Calculated properties

compound & case & method & remark & result \\
\hline
clean RuAl(110) & surface Ru atom (bonded to 6 Al and 4 Ru, and to 2 C of the adsorbate; 0.2 Å above the adsorbate-free surface's top heavy atom; one of 2 alike) beside intact adsorbed pyridine, surface coverage 1.00 nm⁻² & r²SCAN ΔSCF on r²SCAN+rVV10 geometries & its lab check passed, but had no case like this; its calibration, in a metal, may not carry over & ruthenium 3d5/2 electron binding energy below the Fermi level after calibration against a single experimental peak 278.93 eV \\
Ga₂O₃ with an amorphous structure & O atom (bonded to 3 Ga; 3.68 Å from the defect) at interstitial H (charge +1; as a hydroxyl; nearest metals Ga at 2.4 Å, Ga at 2.5 Å, Ga at 3.0 Å, Ga at 3.3 Å and Ga at 3.4 Å) & r²SCAN & such values missed their lab check; a learned potential made the glass & ¹⁷O NMR quadrupolar coupling parameter C_Q 5.55 MHz; quadrupole asymmetry parameter η 0.44 \\
free-standing (112) slab of tetragonal (P42/nmc) ZrO₂ with 8 cation layers & indexed with a = 3.6 Å, b = 3.6 Å, c = 5.2 Å, 1 × (O → 2 F) per 37 Å² surface cell on each side & PBEsol on r²SCAN+rVV10 geometries & not checked against measurements; it may have no barrier to the lower form; only metastable & surface energy per unit area (mean of both faces, relative to the crystal and free HF and H2O at 0 K) 0.3 J/m2; excess energy over the bulk monoclinic (P21/c) polymorph and free HF and H₂O molecules at 0 K 167.8 meV per cation; reaction energy relative to the bare film per O replaced by 2 F, consuming HF and releasing H₂O (negative if favorable) -2.957 eV; absolute vacuum-level difference between the two surfaces 0.01 eV \\
thermal ALD cycle IrCl(CO)₃ / purge / H₂O₂ / purge for Ir on Ir(111) & doses: 10 Pa for 2 s then 100 Pa for 10 s, with 5 s purges & a mean-field microkinetic model on optB88-vdW//rev-vdW-DF2 (worse than guessing on published processes) & this model missed its lab check; the model has no sink for the precursor's carbon, so any that stays limits growth; no sign that the precursor is stable; near this end, may be a numerical spike; near this end, a gap in growth may be false, as a full layer can jam in the model & maximum ALD window temperature in a 50–400 °C scan 225 °C \\